Simulation summary

formula & symmetry & functional & remark & result \\
\hline
YHfZr2 & P4/mmm & PBEsol & - & elastic constant C13 65.19 GPa; elastic constant C33 111.8 GPa; elastic constant C44 50.46 GPa; Drude plasma energy (mean over directions) 5.437 eV; Drude plasma energy (in the basal plane) 5.542 eV; Drude plasma energy (along c) 5.221 eV \\
trigonal CdHgZn₄S₆ & No. 156 & PBEsol & - & elastic constant C13 47.31 GPa; elastic constant C33 137.2 GPa; elastic constant C44 21.42 GPa; Poisson's ratio (Hill average) 0.337; longitudinal speed of sound in a polycrystal 4.549 km/s; transverse speed of sound in a polycrystal 2.257 km/s \\
tetragonal Fr₂ZnH₄ & No. 139 & PBEsol & - & elastic constant C13 7.55 GPa; elastic constant C33 24.96 GPa; elastic constant C44 8.68 GPa; Poisson's ratio (Hill average) 0.185; longitudinal speed of sound in a polycrystal 2.253 km/s; transverse speed of sound in a polycrystal 1.400 km/s \\
tetragonal InAl₂P₂As & No. 119 & PBEsol & - & elastic constant C13 57.68 GPa; elastic constant C33 108.2 GPa; elastic constant C44 50.51 GPa; Poisson's ratio (Hill average) 0.280; Vickers hardness (empirical estimate) 5.846 GPa; longitudinal speed of sound in a polycrystal 5.845 km/s \\
trigonal SrCa₂Te₃ & No. 164 & LDA & - & elastic constant C13 30.91 GPa; elastic constant C33 67.45 GPa; elastic constant C44 35.54 GPa; Poisson's ratio (Hill average) 0.248; longitudinal speed of sound in a polycrystal 4.009 km/s; transverse speed of sound in a polycrystal 2.321 km/s \\
tetragonal Ca₂OTe & No. 129 & LDA & - & elastic constant C13 21.24 GPa; elastic constant C33 115.8 GPa; elastic constant C44 20.98 GPa; Poisson's ratio (Hill average) 0.343 \\
hexagonal VAg₂ & No. 191 & PBEsol & not the ground state; doubtful & elastic constant C13 53.15 GPa; elastic constant C33 384.1 GPa; elastic constant C44 24.04 GPa; Drude plasma energy (mean over directions) 3.275 eV; Drude plasma energy (in the basal plane) 2.008 eV; Drude plasma energy (along c) 4.910 eV \\
tetragonal Nb₄Rh₄Ga₂BiSb & No. 82 & PBEsol & - & elastic constant C13 133.7 GPa; elastic constant C33 245.4 GPa; elastic constant C44 72.33 GPa; Poisson's ratio (Hill average) 0.330; longitudinal speed of sound in a polycrystal 5.266 km/s; transverse speed of sound in a polycrystal 2.653 km/s \\
rhombohedral B₇N₂P₄As & No. 160 & PBEsol & - & elastic constant C13 61.73 GPa; elastic constant C33 494.4 GPa; elastic constant C44 142.2 GPa; Poisson's ratio (Hill average) 0.217; Vickers hardness (empirical estimate) 19.61 GPa; longitudinal speed of sound in a polycrystal 10.13 km/s \\
trigonal ordered Mg₀.₁₂₅Zn₀.₈₇₅S₀.₅Se₀.₅ & No. 156 & PBEsol & - & elastic constant C13 41.04 GPa; elastic constant C33 126.9 GPa; elastic constant C44 23.04 GPa; Poisson's ratio (Hill average) 0.317; longitudinal speed of sound in a polycrystal 4.824 km/s; transverse speed of sound in a polycrystal 2.496 km/s \\
trigonal LiAlSe₂ & No. 164 & PBEsol & - & elastic constant C13 18.16 GPa; elastic constant C33 86.60 GPa; elastic constant C44 24.00 GPa; Poisson's ratio (Hill average) 0.239; longitudinal speed of sound in a polycrystal 4.771 km/s; transverse speed of sound in a polycrystal 2.794 km/s \\
KNaZn2P2 & P-3m1 & PBEsol & - & elastic constant C13 12.75 GPa; elastic constant C33 45.13 GPa; elastic constant C44 18.03 GPa; Poisson's ratio (Hill average) 0.218; longitudinal speed of sound in a polycrystal 5.044 km/s; transverse speed of sound in a polycrystal 3.027 km/s \\